Simulation summary

Within HSE06, Mg8SSe7 (P3m1) (-3% biaxial strain in the (0001) plane) is found to have a conduction-band effective mass of 0.22 m_e. TiRu6Al5 (Cmmm) was studied in PET-OMat-S (machine-learned potential), where its Hill shear modulus equals 94.82 GPa, its isotropic Young's modulus in the Voigt–Reuss–Hill (VRH) scheme equals 245.2 GPa, its ν_VRH equals 0.293, its isotropic aggregate V_P equals 6.386 km/s, its polycrystalline shear wave velocity equals 3.457 km/s and its Debye temperature from elastic wave velocities equals 479.2 K. Yb2O2Te (P-3m1) (at 3 GPa) was studied in r2SCAN, where its conduction-band effective mass equals 0.37 m_e. Within GW (G0W0 from PBE), Tl2SnCl6 (Fm-3m) (under biaxial strain of +1.5% in the (001) plane) is found to have a theoretical direct gap E_g,dir of 4.267 eV. Ga5N2P2As (Imm2) (uniaxial ε_[010] = +2%, ε_⊥ = 0) was studied in HSE06, where its theoretical direct gap E_g,dir equals 1.236 eV. InSbSe3 (Cmc21) was studied in rev-vdW-DF2, where its heat of formation equals -0.37 eV/atom. Within r2SCAN, W3MoO12 (Pmmm) is found to have a theoretical direct gap E_g,dir of 0.689 eV. Within rSCAN, NiO (Pm-3m) (remark: not the ground state) is found to have a total magnetic moment per atom of 1.00 Bohr magnetons per atom.